Simulation summary

crystal	theory	remark	result
amorphous Y64Nb36 oxide	r²SCAN+rVV10	a learned potential made the glass	ρ 5.190 g cm⁻³; Young's modulus 108 GPa; average number of nearest neighbors per cation 6.49; mean bond distance 2.210 Å; formation energy E_f -3.51 eV atom⁻¹
amorphous Si82Y18 oxide	r²SCAN+rVV10	a learned potential made the glass	ρ 2.796 g cm⁻³; Young's modulus 69.8 GPa; average number of nearest neighbors per cation 4.32; mean bond distance 1.777 Å; formation energy E_f -3.10 eV atom⁻¹
melt-quenched amorphous B20Co70W10	DFT-r2SCAN	a learned potential made the glass	ρ 10.03 g cm⁻³; CN_avg 12.2; mean bond distance 2.442 Å; formation energy E_f 0.0781 eV atom⁻¹
glassy HfO2–Y2O3–Al2O3–ZrO2 (62.3 mol% HfO2, 16.9 mol% Y2O3, 13 mol% Al2O3, 7.8 mol% ZrO2)	r²SCAN+rVV10	a learned potential made the glass	ρ 7.108 g cm⁻³; Young's modulus 139 GPa; average number of nearest neighbors per cation 6.08; mean bond distance 2.122 Å; formation energy E_f -3.67 eV atom⁻¹
amorphous Ti51Co24Cu18B7	DFT-r2SCAN	a learned potential made the glass	ρ 6.223 g cm⁻³; CN_avg 12.2; mean bond distance 2.681 Å; formation energy E_f -0.118 eV atom⁻¹
amorphous Al87Si13 oxide	r²SCAN+rVV10	a learned potential made the glass	ρ 3.057 g cm⁻³; Young's modulus 143 GPa; average number of nearest neighbors per cation 4.55; mean bond distance 1.793 Å; formation energy E_f -3.17 eV atom⁻¹
glassy HfO2–Ta2O5 (90.7 mol% HfO2, 9.3 mol% Ta2O5)	r²SCAN+rVV10	a learned potential made the glass	ρ 9.177 g cm⁻³; Young's modulus 139 GPa; average number of nearest neighbors per cation 6.30; mean bond distance 2.083 Å; formation energy E_f -3.59 eV atom⁻¹
melt-quenched amorphous Co56Ni20P24 (at.%)	DFT-r2SCAN	a learned potential made the glass	ρ 7.947 g cm⁻³; CN_avg 11.8; mean bond distance 2.470 Å; formation energy E_f -0.187 eV atom⁻¹
melt-quenched amorphous Ni62Zr21Fe17 (at.%)	DFT-r2SCAN	a learned potential made the glass	ρ 8.218 g cm⁻³; CN_avg 12.1; mean bond distance 2.637 Å; formation energy E_f -0.181 eV atom⁻¹
glassy SiO2–P2O5–Al2O3 (74.2 mol% SiO2, 17 mol% P2O5, 8.8 mol% Al2O3)	r²SCAN+rVV10	a learned potential made the glass	ρ 2.364 g cm⁻³; Young's modulus 64.7 GPa; average number of nearest neighbors per cation 4.04; mean bond distance 1.616 Å; formation energy E_f -2.80 eV atom⁻¹
amorphous Hf56Ti44 oxide	r²SCAN+rVV10	a learned potential made the glass	ρ 7.108 g cm⁻³; Young's modulus 131 GPa; average number of nearest neighbors per cation 6.03; mean bond distance 2.037 Å; formation energy E_f -3.54 eV atom⁻¹
glassy Si18As7Se40.5S34.5 (at.%)	a learned potential	-	ρ 2.819 g cm⁻³; atomic number density ρ_0 31.82 atoms/nm³; ⟨CN⟩ 2.437
melt-quenched amorphous Co64Mo9B27 (at.%)	DFT-r2SCAN	a learned potential made the glass	ρ 8.377 g cm⁻³; CN_avg 11.9; mean bond distance 2.402 Å; formation energy E_f 0.0189 eV atom⁻¹
glassy Hf0.5La0.39Si0.11O1.47N0.22	r²SCAN+rVV10	a learned potential made the glass	ρ 7.472 g cm⁻³; Young's modulus 109 GPa; average number of nearest neighbors per cation 6.19; mean bond distance 2.255 Å; formation energy E_f -3.39 eV atom⁻¹
glassy Sb10Se63S27 (at.%)	r²SCAN+rVV10	a learned potential made the glass	ρ 3.894 g cm⁻³; Young's modulus 12.5 GPa; mean bond distance 2.366 Å; formation energy E_f 0.0467 eV atom⁻¹
glassy Si34Te66 (at.%)	r²SCAN+rVV10	a learned potential made the glass	ρ 4.394 g cm⁻³; Young's modulus 18.9 GPa; CN_avg 2.70; mean bond distance 2.540 Å; formation energy E_f 0.0201 eV atom⁻¹